| Crystal | Case | Theory | Remark | Bader atomic charge of the W atom taking part in the reaction, at the transition state [e] | Bader atomic charge of the N atom taking part in the reaction, at the transition state [e] | Bader atomic charge of the Si atom taking part in the reaction, at the transition state [e] | Bader atomic charge of the Cl atom taking part in the reaction, at the transition state [e] |
|---|---|---|---|---|---|---|---|
| bare tungsten(110) | reaction [C5H14NSi]* + Si2Cl6 → Cl* + [C5H14NSi]Si(SiCl3)Cl2* at a full inhibitor layer of (dimethylamino)trimethylsilane (bound by SiMe3(NMe2) → SiC5H14N* + ½ H2; 2.0 per nm²), lateral cell area: 1.48 nm² | r2SCAN+rVV10 | an unconfirmed saddle | -0.07 | -1.63 | 2.06 | -0.70 |